Computed values

HfZrSe4 (R-3m), +0.5% biaxial strain in the (0001) plane
functional: PBEsol
lattice parameter a: 4.979 Å
lattice parameter c: 17.79 Å
volumetric mass density: 7.638 g/cc
average nearest-neighbor distance ⟨dNN⟩: 2.658 Å
shortest center-to-vertex distance in the Hf coordination polyhedron: 2.639 Å
longest Hf–neighbour distance in the first coordination sphere: 2.889 Å

Nb₂ZrHfN₄ (P2/m, No. 10), (001) plane strained biaxially by +0.8%
functional: PBEsol
lattice parameter a: 5.481 Å
unit cell dimension b: 3.176 Å
lattice parameter c: 5.423 Å
volumetric mass density: 9.567 g/cc
average nearest-neighbor distance ⟨dNN⟩: 2.222 Å
shortest center-to-vertex distance in the Hf coordination polyhedron: 2.214 Å

TaPb₂ScO₆ (Pmm2, No. 25)
functional: PBE
lattice parameter a: 4.046 Å
unit cell dimension b: 8.197 Å
lattice parameter c: 4.280 Å
volumetric mass density: 8.614 g/cc
average nearest-neighbor distance ⟨dNN⟩: 2.061 Å

MgZnO2 (P3m1)
functional: PBEsol
lattice parameter a: 3.267 Å
lattice parameter c: 5.130 Å
volumetric mass density: 4.261 g/cc
average nearest-neighbor distance ⟨dNN⟩: 1.973 Å
shortest center-to-vertex distance in the Zn coordination polyhedron: 1.981 Å
longest Zn–neighbour distance in the first coordination sphere: 1.983 Å